Crystal & Space group & System & Functional & Result \\
\hline
Ni2WO6 & P-1 & - & r2SCAN+U & magnetic moment 0.00 μB per atom \\
MgZn$_{2}$Se$_{3}$ & Cmc2$_{1}$ & (010) facet & r2SCAN & specific surface energy 0.41 J/m² \\
ReFe & P4/nmm & - & r2SCAN & formation energy from the elements 0.06 eV per atom \\
Ni$_{3}$AuS$_{4}$ & R$\bar{3}$m & - & r2SCAN & shear modulus G 31 GPa; Young's modulus 84 GPa \\